Simulation summary

formula & symmetry & system & functional & remark & substitution energy [eV] \\
\hline
Cd₂Hg₂SeTe₃ & Pmm2, no. 25 & substitutional As on the Te site (site 1 of 2), 1-in-12 replacement & HSE06 hybrid DFT & doubtful: it includes the strain energy of another functional's geometry & 1.50 \\
YBiO3 & C2/c & As substituting for Bi, 1 in 8 & HSE06 hybrid DFT & - & -0.45 \\
LiLa₂FeO₆ & R3̄, no. 148 & substitutional Bi on the Fe site, 1-in-4 replacement & vdW-DF-C09 & not the ground state; doubtful: it includes the strain energy of another functional's geometry & 3.91 \\
In₃Ga₃PAs₅ & Pm, no. 6 & substitutional Sn on the In site (next to 2 As and 2 P), 1-in-6 replacement & DFT-LDA & doubtful: it includes the strain energy of another functional's geometry & 0.96 \\
Ba₄Ca₅ & I4/mmm, no. 139 & substitutional La on the Ba site, 1-in-12 replacement & PET-OMat-S (machine-learned potential) & - & 0.47 \\
HfTi₂B₄ & Immm, no. 71 & substitutional Nb on the Ti site, 1-in-10 replacement & r²SCAN+SOC & doubtful: it includes the strain energy of another functional's geometry & -0.01 \\
fergusonite yttrium orthoniobate & C2/c, no. 15 & substitutional K on the Y site, 1-in-4 replacement & r2SCAN meta-GGA & - & 10.53 \\
Pd₅Au₄Ag₂ & P1̄, no. 2 & substitutional Li on the Ag site, 1-in-6 replacement & PET-OMAD-S (machine-learned potential) & - & -0.96 \\